DFT results

Formula	System	Method	Remark	Result
CO overlayer on IrAl(110) with both Al and Ir exposed	simulation cell of 1.02 nm² in the surface plane	r2SCAN+rVV10//rev-vdW-DF2	not checked against measurements	mean adsorption energy per adsorbate (negative if bound) (1.0 per nm²) -2.42 eV; mean adsorption energy per adsorbate (negative if bound) (3.9 per nm²) -2.35 eV; mean adsorption energy per adsorbate (negative if bound) (5.9 per nm²) -2.27 eV; mean adsorption energy per adsorbate (negative if bound) (7.8 per nm²) -2.12 eV; mean adsorption energy per adsorbate (negative if bound) (9.8 per nm²) -1.77 eV; mean adsorption energy per adsorbate (negative if bound) (11.7 per nm²) -1.54 eV
an adlayer of NO on Ru(0001)	1.02 nm² cell	r2SCAN+rVV10//rev-vdW-DF2	-	mean adsorption energy per adsorbate (negative if bound) (1.0 per nm²) -2.90 eV; mean adsorption energy per adsorbate (negative if bound) (3.9 per nm²) -2.80 eV; mean adsorption energy per adsorbate (negative if bound) (7.9 per nm²) -2.70 eV; mean adsorption energy per adsorbate (negative if bound) (9.8 per nm²) -2.67 eV; mean adsorption energy per adsorbate (negative if bound) (11.8 per nm²) -2.64 eV; mean adsorption energy per adsorbate (negative if bound) (13.8 per nm²) -2.52 eV
NO/C54-TiSi2(131) adlayer (Si/Ti-terminated substrate, axes a < b < c)	simulation cell of 1.11 nm² in the surface plane	optB88-vdW//rev-vdW-DF2	not checked against measurements; lies above a mixture of thinner and denser layers in rev-vdW-DF2	mean adsorption energy per adsorbate (negative if bound) (4.5 per nm²) -3.11 eV
NH3 adlayer on the Si-terminated ZrSi2(021) surface (c < a < b)	simulation cell of 0.92 nm² in the surface plane	rev-vdW-DF2	not checked against measurements	mean adsorption energy per adsorbate (negative if bound) (1.1 per nm²) -0.96 eV; mean adsorption energy per adsorbate (negative if bound) (2.2 per nm²) -0.87 eV; mean adsorption energy per adsorbate (negative if bound) (3.3 per nm²) -0.77 eV; mean adsorption energy per adsorbate (negative if bound) (4.4 per nm²) -0.70 eV; mean adsorption energy per adsorbate (negative if bound) (5.5 per nm²) -0.61 eV; mean adsorption energy per adsorbate (negative if bound) (6.6 per nm²) -0.53 eV
an adlayer of AlF on Al/Rh-terminated RhAl(110)	1.01 nm² cell	rev-vdW-DF2	not checked against measurements	mean adsorption energy per adsorbate (negative if bound) (1.0 per nm²) -2.89 eV; mean adsorption energy per adsorbate (negative if bound) (4.0 per nm²) -2.91 eV; mean adsorption energy per adsorbate (negative if bound) (5.9 per nm²) -2.89 eV; mean adsorption energy per adsorbate (negative if bound) (7.9 per nm²) -2.84 eV; mean adsorption energy per adsorbate (negative if bound) (9.9 per nm²) -2.70 eV; mean adsorption energy per adsorbate (negative if bound) (10.9 per nm²) -2.57 eV
adsorbed CO on the (110) surface of molybdenum	simulation cell of 1.12 nm² in the surface plane	optB88-vdW//rev-vdW-DF2	-	mean adsorption energy per adsorbate (negative if bound) (0.9 per nm²) -1.89 eV; mean adsorption energy per adsorbate (negative if bound) (3.6 per nm²) -1.97 eV; mean adsorption energy per adsorbate (negative if bound) (5.3 per nm²) -1.88 eV; mean adsorption energy per adsorbate (negative if bound) (7.1 per nm²) -1.84 eV; mean adsorption energy per adsorbate (negative if bound) (8.9 per nm²) -1.80 eV; mean adsorption energy per adsorbate (negative if bound) (10.7 per nm²) -1.78 eV
an adlayer of CH3 on Ir(111)	1.03 nm² cell	r2SCAN+rVV10//rev-vdW-DF2	-	mean adsorption energy per adsorbate (negative if bound) (10.7 per nm²) -1.69 eV
adlayer of N(CH3)3 on the Al termination of NiAl(100)	simulation cell of 1.0 nm² in the surface plane	r2SCAN+rVV10//rev-vdW-DF2	not checked against measurements	mean adsorption energy per adsorbate (negative if bound) (1.0 per nm²) -1.28 eV; mean adsorption energy per adsorbate (negative if bound) (2.0 per nm²) -1.16 eV; mean adsorption energy per adsorbate (negative if bound) (3.0 per nm²) -1.02 eV
adsorbed CO layer on Sc/Si-terminated ScSi(010) (lattice constants c < a < b)	simulation cell of 1.16 nm² in the surface plane	r2SCAN+rVV10//rev-vdW-DF2	not checked against measurements; the surface itself rearranges; the program warned about an electronic state	mean adsorption energy per adsorbate (negative if bound) (13.8 per nm²) -0.97 eV
adlayer of NO on the Si termination of Mo5Si3(110)	simulation cell of 1.01 nm² in the surface plane	rev-vdW-DF2	not checked against measurements	mean adsorption energy per adsorbate (negative if bound) (1.0 per nm²) -2.83 eV; mean adsorption energy per adsorbate (negative if bound) (4.0 per nm²) -2.47 eV; mean adsorption energy per adsorbate (negative if bound) (5.0 per nm²) -2.32 eV; mean adsorption energy per adsorbate (negative if bound) (6.0 per nm²) -2.23 eV
CH3 overlayer on Ti5Si3(0001) with both Si and Ti exposed	simulation cell of 1.44 nm² in the surface plane	rev-vdW-DF2	not checked against measurements	mean adsorption energy per adsorbate (negative if bound) (2.8 per nm²) -2.84 eV; mean adsorption energy per adsorbate (negative if bound) (4.2 per nm²) -2.47 eV; mean adsorption energy per adsorbate (negative if bound) (9.7 per nm²) -1.85 eV
an adlayer of CO on Co(0001)	0.85 nm² cell	RPBE//rev-vdW-DF2	not checked against measurements	mean adsorption energy per adsorbate (negative if bound) (14.1 per nm²) -0.74 eV
CH3 overlayer on tetragonal MoSi2(110) (mixed Mo/Si termination)	simulation cell of 1.25 nm² in the surface plane	r2SCAN+rVV10//rev-vdW-DF2	not checked against measurements; the surface itself rearranges; at best metastable in rev-vdW-DF2; a forced packing, past saturation	mean adsorption energy per adsorbate (negative if bound) (12.8 per nm²) -1.03 eV
layer of CH3 adsorbed on the silicon-terminated (210) face of HfSi (indexed with b < c < a)	simulation cell of 1.07 nm² in the surface plane	optB88-vdW//rev-vdW-DF2	not checked against measurements	mean adsorption energy per adsorbate (negative if bound) (0.9 per nm²) -1.88 eV; mean adsorption energy per adsorbate (negative if bound) (1.9 per nm²) -1.93 eV; mean adsorption energy per adsorbate (negative if bound) (3.7 per nm²) -1.95 eV; mean adsorption energy per adsorbate (negative if bound) (5.6 per nm²) -1.93 eV; mean adsorption energy per adsorbate (negative if bound) (7.5 per nm²) -1.86 eV; mean adsorption energy per adsorbate (negative if bound) (9.4 per nm²) -1.73 eV
an adlayer of NO on Al/Sc-terminated Al3Sc(111)	1.16 nm² cell	RPBE//rev-vdW-DF2	not checked against measurements; at best metastable in rev-vdW-DF2	mean adsorption energy per adsorbate (negative if bound) (6.9 per nm²) -1.92 eV
adsorbed NH3 on the Al-terminated (001) surface of θ-CuAl2	simulation cell of 1.46 nm² in the surface plane	optB88-vdW//rev-vdW-DF2	not checked against measurements	mean adsorption energy per adsorbate (negative if bound) (0.7 per nm²) -0.91 eV; mean adsorption energy per adsorbate (negative if bound) (2.7 per nm²) -0.85 eV; mean adsorption energy per adsorbate (negative if bound) (4.1 per nm²) -0.75 eV; mean adsorption energy per adsorbate (negative if bound) (5.5 per nm²) -0.69 eV